Computed values

Formula, Space group, System, Theory, Remark, Migration barrier for interstitial Cu along the easiest path [eV]
WZr3N6, "Ia-3, No. 206", "ion: Cu, by: interstitial, directions: 1", "r²SCAN (on a learned potential's structures, which DFT didn't relax again where its forces were small, with any size correction from that potential's own relaxations)", here with no correction for the supercell's size, 0.701
Mg2GeSiN4, "Pmn21, No. 31", -, "r²SCAN (on a learned potential's structures, which DFT didn't relax again where its forces were small, with any size correction from that potential's own relaxations)", -, 0.274
Ti2MgCaO6, "R3, No. 146", -, "r²SCAN+U (on a learned potential's structures, which DFT didn't relax again where its forces were small, with any size correction from that potential's own relaxations)", -, 1.419
MnFeSiO4, Pnma, -, "r²SCAN+U (on a learned potential's structures, which DFT didn't relax again where its forces were small, with any size correction from that potential's own relaxations)", -, 1.276
HfGeO4, "I41/amd, No. 141", "ion: Cu, by: interstitial, directions: 1", "r²SCAN (on a learned potential's structures, which DFT didn't relax again where its forces were small, with any size correction from that potential's own relaxations)", -, 0.108
Zr3SiO8, I-42m, "ion: Cu, by: interstitial, directions: 1", "r²SCAN (on a learned potential's structures, which DFT didn't relax again where its forces were small, with any size correction from that potential's own relaxations)", -, 0.945
wolframite-type MoMnO4, "P2/c, No. 13", -, "r²SCAN+U (on a learned potential's structures, which DFT didn't relax again where its forces were small, with any size correction from that potential's own relaxations)", -, 0.26
Mn5O8, "C2/m, No. 12", -, "r²SCAN+U (on a learned potential's structures, which DFT didn't relax again where its forces were small, with any size correction from that potential's own relaxations)", here with no correction for the supercell's size, 0.324
MgBiO3, "R3, No. 146", -, "r²SCAN (on a learned potential's structures, which DFT didn't relax again where its forces were small, with any size correction from that potential's own relaxations)", -, 1.004
Ga4Sr3O9, "P-1, No. 2", -, "r²SCAN (on a learned potential's structures, which DFT didn't relax again where its forces were small, with any size correction from that potential's own relaxations)", -, 1.224
V2BaN4, "P-31m, No. 162", -, "r²SCAN (on a learned potential's structures, which DFT didn't relax again where its forces were small, with any size correction from that potential's own relaxations)", -, 0.618
La3YO6, R-3, -, "r²SCAN (on a learned potential's structures, which DFT didn't relax again where its forces were small, with any size correction from that potential's own relaxations)", -, 0.734
YGd3O6, "R-3, No. 148", -, "r²SCAN (on a learned potential's structures, which DFT didn't relax again where its forces were small, with any size correction from that potential's own relaxations)", -, 0.855
orthorhombic ScLaO3, -, -, "r²SCAN (on a learned potential's structures, which DFT didn't relax again where its forces were small, with any size correction from that potential's own relaxations)", -, 0.407
ZrHf2GeO8, "I-42m, No. 121", -, "r²SCAN (on a learned potential's structures, which DFT didn't relax again where its forces were small, with any size correction from that potential's own relaxations)", -, 1.084
Lu4N2S3, "C2/m, No. 12", "ion: Cu, by: interstitial, directions: 1", "r²SCAN (on a learned potential's structures, which DFT didn't relax again where its forces were small, with any size correction from that potential's own relaxations)", -, 0.863
GaSiO3, "P-31m, No. 162", -, "r²SCAN (on a learned potential's structures, which DFT didn't relax again where its forces were small, with any size correction from that potential's own relaxations)", -, 0.414
NbNdO4, "C2/c, No. 15", -, "r²SCAN (on a learned potential's structures, which DFT didn't relax again where its forces were small, with any size correction from that potential's own relaxations)", -, 0.602
Ca3FeAlHf2SiO12, I-42d, -, "r²SCAN+U (on a learned potential's structures, which DFT didn't relax again where its forces were small, with any size correction from that potential's own relaxations)", here with no correction for the supercell's size, 0.752
Ta3LiO8, "P2, No. 3", "ion: Cu, by: interstitial, directions: 1", "r²SCAN (on a learned potential's structures, which DFT didn't relax again where its forces were small, with any size correction from that potential's own relaxations)", -, 0.593
HfLaSbO6, "P312, No. 149", -, "r²SCAN (on a learned potential's structures, which DFT didn't relax again where its forces were small, with any size correction from that potential's own relaxations)", here with no correction for the supercell's size, 0.272
Zn2CaN2, "P-3m1, No. 164", -, "r²SCAN (on a learned potential's structures, which DFT didn't relax again where its forces were small, with any size correction from that potential's own relaxations)", here with no correction for the supercell's size, 0.521
Lu2BaO4, "Pnma, No. 62", -, "r²SCAN (on a learned potential's structures, which DFT didn't relax again where its forces were small, with any size correction from that potential's own relaxations)", -, 0.84
CoAc3O6, "Cmc21, No. 36", -, "r²SCAN (on a learned potential's structures, which DFT didn't relax again where its forces were small, with any size correction from that potential's own relaxations)", -, 0.632
tetragonal GeO2, -, -, "r²SCAN (on a learned potential's structures, which DFT didn't relax again where its forces were small, with any size correction from that potential's own relaxations)", -, 0.073
Lu3B5O12, "Pmna, No. 53", -, "r²SCAN (on a learned potential's structures, which DFT didn't relax again where its forces were small, with any size correction from that potential's own relaxations)", -, 3.085
V3MgO8, "P21/c, No. 14", -, "r²SCAN+U (on a learned potential's structures, which DFT didn't relax again where its forces were small, with any size correction from that potential's own relaxations)", -, 0.608
CsB3O5, P212121, -, "r²SCAN (on a learned potential's structures, which DFT didn't relax again where its forces were small, with any size correction from that potential's own relaxations)", -, 0.569
SmRhO3, Pnma, -, "r²SCAN (on a learned potential's structures, which DFT didn't relax again where its forces were small, with any size correction from that potential's own relaxations)", -, 0.709
Li2C2O4, P21/c, -, "r²SCAN+rVV10 (on a learned potential's structures, which DFT didn't relax again where its forces were small, with any size correction from that potential's own relaxations)", -, 0.489
rutile TiO2, P42/mnm, -, "r²SCAN (on a learned potential's structures, which DFT didn't relax again where its forces were small, with any size correction from that potential's own relaxations)", -, 0.092
CdCN2, R-3m, -, "r²SCAN (on a learned potential's structures, which DFT didn't relax again where its forces were small, with any size correction from that potential's own relaxations)", here with no correction for the supercell's size, 0.545